First-principles data

We ran r²SCAN+rVV10 with HSE06 band edges on hexagonal Ru(10-10) deposited on cubic PbS(100) (remark: this method failed a lab check: a barrier's change between two metals on one substrate) and found that its barrier height ΦBn is 0.06 eV.

When InRhHf (space group P-62m) is calculated with DFT-r2SCAN, the A^U is 1.9.

When Pt4PdSr2Si3 (space group P-4m2) is calculated with DFT-r2SCAN, the zz component of the Pd electric-field-gradient tensor in its principal axis system is -0.32 ×10²¹ V/m².

We ran DFT-r2SCAN on TaMoIr2 (space group I4/mmm) and found that its magnitude of CQ(Mo) is 1.69 MHz, its highest NQR transition frequency for Mo is 0.508 MHz, its zz component of the Ir electric-field-gradient tensor in its principal axis system is 3.57 ×10²¹ V/m², its EFG asymmetry (Ir) is 0.00, its magnitude of CQ(Ir) is 70.4 MHz and its highest NQR transition frequency for Ir is 35.2 MHz.

We ran r²SCAN+rVV10 on Os-189 Mossbauer data on NO2OsF6 (space group Cmmm) and found that its quadrupolar coupling constant at the Os nucleus is -4.02 mm/s, its zz component of the Os electric-field-gradient tensor in its principal axis system is -5.64 ×10²¹ V/m² and its EFG asymmetry (Os) is 0.69.

When Mn6MoTi5 (space group Immm) is calculated with r²SCAN with spin–orbit coupling, the orbital magnetic moment of molybdenum with spins along the b axis is -0.008 Bohr magnetons and the orbital magnetic moment of molybdenum with spins along the a axis is -0.007 Bohr magnetons.

We ran DFT-r2SCAN on Ni5Cr (space group Amm2) and found that its electron occupation of the 3d subshell per chromium atom is 5.1, its EF-referenced center of mass of the occupied Cr 3d partial DOS is -2.43 eV, its electron occupation of the 3d subshell per nickel atom is 8.8 and its EF-referenced center of mass of the occupied Ni 3d partial DOS is -2.28 eV.

We ran r²SCAN with spin–orbit coupling on Pt3MnCa2Ge4 (space group P-4m2) and found that its magnetic anisotropy constant K is 0.73 MJ/m³, its magnetocrystalline anisotropy energy is 0.85 meV per magnetic atom, its μ₀H_a is 8.5 T, its κ (magnetic hardness) is 4.45 and its BH_max limit is 9 kJ/m³.

When Zn2AgCa8 (space group C2/m) is calculated with DFT-r2SCAN, the E above hull is 34 meV/atom, the cohesion energy is 2.17 eV per atom, the total DOS at the Fermi energy is 0.83 per eV per atom and the Sommerfeld constant without mass enhancement is 21.4 mJ/(mol K²).

We ran r²SCAN+rVV10 on the interface between Cr(110) and LiAlO2(100) and found that its interlayer distance at the interface is 1.68 Å.

We ran r²SCAN with HSE06 band edges on an O-on-F antisite defect in Ho3LiGe2O8F2 (space group C2/c) (remark: 4f levels left out) and found that its (0/+1) donor level above the valence band is 1.36 eV, its (0/+1) donor level below the conduction band is 4.82 eV, its (-1/0) acceptor level above the valence band is 2.10 eV and its (-1/0) acceptor level below the conduction band is 4.08 eV.

We ran DD-RSH-CAM on an O monovacancy in VNbO5 (space group Pnma) (4a position with (x, y, z) = (0, 0, 0)) (remark: further charges may be stable; The perfect crystal gains by a distortion that a defect or a carrier set off in another calculation, so it is probably unstable at 0 K, and these numbers are for the undistorted form) and found that its (+1/+2) double donor level above the valence band is 3.34 eV and its (+1/+2) double donor level below the conduction band is 1.25 eV.

We ran DFT-r2SCAN on the 197Au Mössbauer spectrum of Ag3AuTe2 (space group I4132) and found that its quadrupole splitting ΔEQ of Au is -4.03 mm/s, its zz component of the Au electric-field-gradient tensor in its principal axis system is -38.0 ×10²¹ V/m² and its EFG asymmetry (Au) is 0.00.

When spinel zinc rhodium oxide is calculated with DFT-r2SCAN, the effective mass of the electron polaron is 0.72 m_0 and the m* (hole polaron) is 3.7 m_0.

We ran r²SCAN+U on W4BiO12 (space group Fmmm) and found that its N(EF) is 0.11 per eV per atom.

When In2Au2Ba (space group C2/m) is calculated with DFT-r2SCAN, the zz component of the Au electric-field-gradient tensor in its principal axis system is 20.7 ×10²¹ V/m² and the EFG asymmetry (Au) is 0.74.